Computed values

Formula & Space group & Case & Theory & Energy relative to the P31c structure [meV/atom] \\
\hline
beta-Si3N4 & #176 & started as P63/m & GFN1-xTB (tight binding) & -37.51 \\
γ-Ge3N4 & #227 & - & DFT-PBEsol & 55.26 \\
beta-Sn3N4 & - & - & PET-OMAD-S (machine-learned potential) & -1.85 \\